Relaxed structures from a DFT study of atomic O adsorbed on Ru(10-15) precovered with 1.8 PhEt per nm²

They can include metastable forms and reference structures, such as a clean host or a free molecule. Learned potentials proposed many of the starting structures, and made any amorphous part.

A slab (C24H30ORu100), relaxed in rev-vdW-DF2 with the first 50 atoms held:
155
Lattice="14.2115 0 0 -6.4626 11.9131 0 0 0 25" pbc="T T F"
Ru 7.378 0.919 6
Ru 6.086 3.301 6
Ru 4.793 5.684 6
Ru 3.501 8.067 6
Ru 2.208 10.449 6
Ru 0.273 0.148 6.134
Ru -1.02 2.53 6.134
Ru -2.312 4.913 6.134
Ru -3.605 7.296 6.134
Ru -4.897 9.678 6.134
Ru 4.793 1.058 6.803
Ru 3.501 3.441 6.803
Ru 2.208 5.824 6.803
Ru 0.916 8.206 6.803
Ru -0.377 10.589 6.803
Ru 11.899 0.287 6.937
Ru 10.607 2.67 6.937
Ru 9.314 5.053 6.937
Ru 8.022 7.435 6.937
Ru 6.729 9.818 6.937
Ru 2.208 1.198 7.607
Ru 0.916 3.581 7.607
Ru -0.377 5.963 7.607
Ru -1.669 8.346 7.607
Ru -2.962 10.729 7.607
Ru 9.314 0.427 7.741
Ru 8.022 2.81 7.741
Ru 6.729 5.192 7.741
Ru 5.437 7.575 7.741
Ru 4.144 9.957 7.741
Ru -0.377 1.338 8.411
Ru -1.669 3.72 8.411
Ru -2.962 6.103 8.411
Ru -4.254 8.485 8.411
Ru -5.547 10.868 8.411
Ru 6.729 0.567 8.544
Ru 5.437 2.949 8.544
Ru 4.144 5.332 8.544
Ru 2.852 7.714 8.544
Ru 1.559 10.097 8.544
Ru 11.25 1.477 9.214
Ru 9.957 3.86 9.214
Ru 8.665 6.242 9.214
Ru 7.372 8.625 9.214
Ru 6.08 11.008 9.214
Ru 4.144 0.706 9.348
Ru 2.852 3.089 9.348
Ru 1.559 5.471 9.348
Ru 0.267 7.854 9.348
Ru -1.026 10.237 9.348
Ru 8.676 1.62 10.009
Ru 7.375 4.003 10.01
Ru 6.08 6.38 10.025
Ru 4.791 8.766 10.012
Ru 3.507 11.157 10.015
Ru 1.568 0.844 10.116
Ru 0.279 3.235 10.122
Ru -1.016 5.615 10.113
Ru -2.314 8 10.134
Ru -3.603 10.377 10.134
Ru 6.087 1.758 10.78
Ru 4.791 4.138 10.776
Ru 3.508 6.529 10.768
Ru 2.199 8.892 10.802
Ru 0.905 11.294 10.804
Ru 13.178 0.965 10.945
Ru 11.88 3.383 10.949
Ru 10.608 5.748 10.941
Ru 8.019 10.52 10.935
Ru 9.3 8.122 10.966
Ru 3.47 1.89 11.639
Ru 2.168 4.278 11.609
Ru -0.399 9.034 11.594
Ru 10.586 1.118 11.73
Ru 9.292 3.495 11.714
Ru 8.002 5.894 11.699
Ru 0.892 6.655 11.651
Ru 6.707 8.253 11.702
Ru 5.402 10.648 11.727
Ru -1.689 11.411 11.666
Ru 0.876 2.057 12.306
Ru -0.395 4.387 12.321
Ru -1.663 6.812 12.311
Ru -2.994 9.162 12.338
Ru -4.258 11.584 12.334
Ru 2.86 10.805 12.442
Ru 7.975 1.243 12.476
Ru 6.703 3.603 12.454
Ru 4.082 8.419 12.468
Ru 5.414 6 12.561
Ru 12.598 2.222 13.065
Ru 8.702 9.385 13.14
Ru 5.5 1.393 13.212
Ru 11.327 4.576 13.167
Ru 10.013 6.939 13.158
Ru 7.407 11.787 13.197
Ru 4.131 3.694 13.265
Ru 2.817 6.231 13.292
Ru 1.626 8.548 13.287
Ru 0.287 11.038 13.296
O 0.822 9.707 14.55
H 8.726 3.932 14.652
C 5.384 6.526 14.749
C 9.548 4.628 14.84
H 6.946 5.017 14.826
C 5.872 5.188 14.781
H 6.101 7.346 14.826
H 5.786 9.559 14.83
H -0.649 7.262 14.949
H 2.185 0.316 14.963
C 9.263 6.037 14.996
C 6.711 10.124 14.966
C -5.2 11.632 14.977
C 3.995 6.785 15.128
C -5.062 10.19 15.135
C 5.017 4.086 15.18
C 10.81 4.087 15.202
H 8.236 6.354 15.176
H -2.112 9.269 15.195
C 7.95 9.409 15.17
C 6.597 11.52 15.218
C 0.04 0.404 15.283
H 0.85 2.386 15.307
C 3.616 4.345 15.34
C -2.307 5.006 15.317
H 12.078 0.049 15.406
H 10.91 3.027 15.449
C 3.11 5.704 15.422
C -2.552 6.417 15.426
C 10.336 6.912 15.377
H -0.909 2.318 15.482
H 3.739 7.785 15.488
H -4.115 9.819 15.522
H 5.484 3.203 15.623
H -1.317 4.641 15.598
H 7.924 8.408 15.605
C 0.036 1.819 15.793
H 2.985 3.558 15.767
H 1.057 5.257 15.839
C -1.388 7.306 15.776
H -4.089 7.891 15.795
H 1.483 6.965 16.013
C -1.706 8.76 16.087
C 1.842 5.942 16.207
H -0.788 9.295 16.359
H -0.875 6.84 16.638
H -2.424 8.855 16.917
C 0.171 1.889 17.32
H 1.117 1.431 17.646
H 0.159 2.933 17.668
C 2.051 5.74 17.716
H -0.652 1.353 17.815
H 2.388 4.717 17.941
H 2.81 6.437 18.101
H 1.115 5.918 18.267

A slab (C24H30ORu100), relaxed in rev-vdW-DF2 with the first 50 atoms held:
155
Lattice="14.2115 0 0 -6.4626 11.9131 0 0 0 25" pbc="T T F"
Ru 7.378 0.919 6
Ru 6.086 3.301 6
Ru 4.793 5.684 6
Ru 3.501 8.067 6
Ru 2.208 10.449 6
Ru 0.273 0.148 6.134
Ru -1.02 2.53 6.134
Ru -2.312 4.913 6.134
Ru -3.605 7.296 6.134
Ru -4.897 9.678 6.134
Ru 4.793 1.058 6.803
Ru 3.501 3.441 6.803
Ru 2.208 5.824 6.803
Ru 0.916 8.206 6.803
Ru -0.377 10.589 6.803
Ru 11.899 0.287 6.937
Ru 10.607 2.67 6.937
Ru 9.314 5.053 6.937
Ru 8.022 7.435 6.937
Ru 6.729 9.818 6.937
Ru 2.208 1.198 7.607
Ru 0.916 3.581 7.607
Ru -0.377 5.963 7.607
Ru -1.669 8.346 7.607
Ru -2.962 10.729 7.607
Ru 9.314 0.427 7.741
Ru 8.022 2.81 7.741
Ru 6.729 5.192 7.741
Ru 5.437 7.575 7.741
Ru 4.144 9.957 7.741
Ru -0.377 1.338 8.411
Ru -1.669 3.72 8.411
Ru -2.962 6.103 8.411
Ru -4.254 8.485 8.411
Ru -5.547 10.868 8.411
Ru 6.729 0.567 8.544
Ru 5.437 2.949 8.544
Ru 4.144 5.332 8.544
Ru 2.852 7.714 8.544
Ru 1.559 10.097 8.544
Ru 11.25 1.477 9.214
Ru 9.957 3.86 9.214
Ru 8.665 6.242 9.214
Ru 7.372 8.625 9.214
Ru 6.08 11.008 9.214
Ru 4.144 0.706 9.348
Ru 2.852 3.089 9.348
Ru 1.559 5.471 9.348
Ru 0.267 7.854 9.348
Ru -1.026 10.237 9.348
Ru 8.668 1.623 10.008
Ru 7.374 4 10.019
Ru 6.084 6.383 10.021
Ru 4.797 8.77 10.01
Ru 3.502 11.151 10.002
Ru 1.567 0.85 10.118
Ru 0.276 3.231 10.137
Ru -1.02 5.607 10.13
Ru -2.307 7.997 10.114
Ru -3.594 10.386 10.126
Ru 6.085 1.762 10.783
Ru 4.792 4.143 10.769
Ru 3.49 6.514 10.803
Ru 2.191 8.909 10.806
Ru 0.925 11.292 10.781
Ru 13.195 0.985 10.928
Ru 11.888 3.359 10.939
Ru 10.586 5.754 10.918
Ru 9.304 8.122 10.929
Ru 7.995 10.522 10.945
Ru 3.47 1.874 11.62
Ru 2.172 4.264 11.648
Ru 0.89 6.647 11.589
Ru -1.69 11.424 11.642
Ru 10.571 1.127 11.707
Ru 9.297 3.499 11.718
Ru 7.999 5.883 11.718
Ru 6.71 8.258 11.724
Ru -0.38 9.03 11.663
Ru 5.409 10.632 11.725
Ru 0.93 2.034 12.333
Ru -0.415 4.385 12.335
Ru -3.02 9.195 12.312
Ru -4.269 11.531 12.316
Ru 8.002 1.234 12.449
Ru -1.708 6.804 12.37
Ru 4.154 8.422 12.442
Ru 5.368 6.039 12.468
Ru 2.816 10.771 12.471
Ru 6.717 3.646 12.568
Ru 12.593 2.155 13.124
Ru 11.272 4.555 13.129
Ru 9.988 7.008 13.142
Ru 8.721 9.352 13.066
Ru 0.332 10.926 13.21
Ru 7.432 11.692 13.192
Ru 5.483 1.332 13.302
Ru 4.091 3.851 13.277
Ru 2.885 6.154 13.287
Ru 1.587 8.654 13.297
O 2.03 7.293 14.548
C -1.675 6.945 14.598
C 7.23 3.147 14.725
C 6.552 4.399 14.73
H 4.707 11.354 14.734
H 8.323 3.146 14.776
H 7.139 5.321 14.775
C -1.608 5.512 14.84
H -0.745 7.504 14.76
H -2.145 9.659 14.838
C 5.655 11.875 14.896
C 0.324 1.261 15.028
H 1.295 1.772 15.024
H -0.61 5.078 14.969
C -2.923 7.638 14.957
H 5.826 9.186 15.013
C 12.081 1.396 15.097
C 5.146 4.466 15.12
C 6.56 1.911 15.162
C -0.871 2.075 15.172
C 10.182 5.447 15.222
H 7.572 9.074 15.232
C 6.8 11.08 15.209
H 8.38 0.785 15.311
C 11.451 4.779 15.253
C 10.126 6.88 15.293
C -6.156 11.769 15.287
H 11.146 1.844 15.441
C 5.146 1.984 15.391
C 4.445 3.25 15.384
H -3.8 9.537 15.45
H 0.047 10.939 15.404
H 9.295 4.884 15.513
H 4.763 5.411 15.511
C -2.809 9.051 15.483
H -0.761 3.064 15.616
C 6.666 9.627 15.577
H -5.242 11.246 15.578
H 11.536 3.817 15.756
H 9.28 7.366 15.789
C 7.463 0.944 15.911
H 4.645 1.141 15.879
H 3.467 3.297 15.873
C 0.408 11.511 16.294
H 7.786 1.46 16.839
H 1.154 10.876 16.791
C -2.276 9.048 16.924
H -1.256 8.637 16.97
H -0.46 11.615 16.962
C 6.478 9.418 17.083
H 6.385 8.347 17.319
H -2.25 10.069 17.332
H 5.564 9.922 17.433
H -2.919 8.436 17.576
H 7.327 9.823 17.653
